## clean Mo(110) surface, reaction [C6H5N]H* + Ru(EtCp)2 → [C6H5N]Ru(EtCp)* + EtCpH (Ru(EtCp)2 = bis(ethylcyclopentadienyl)ruthenium) at a full inhibitor layer of aniline (bound by aniline → C6H6N* + ½ H2; 2.6 per nm²), 1.54 nm² surface unit cell, gas-phase pressure of 10 Pa
transition-state theory on r²SCAN+rVV10 results
remark: not checked against measurements; with estimated vibrations
log10(ν / s⁻¹) of the reaction out of the adsorbed state at 250 °C: 12.9
log10 k$_{fwd}$ (k$_{fwd}$ in s⁻¹, adsorbed reactant) at 250 °C: -19.7

## gaseous Mo(SiH3)F5
PBE0-D3(BJ) results
molecular dipole moment: 2.41 D
HOMO energy level: -8.53 eV
calculated ε$_{LUMO}$ − ε$_{HOMO}$: 4.06 eV
E$_{ZPVE}$: 97.5 kJ mol⁻¹
absolute entropy at 298 K (standard state): 407 J/(mol K)
harmonic frequency of the mode with the highest IR intensity: 723 cm⁻¹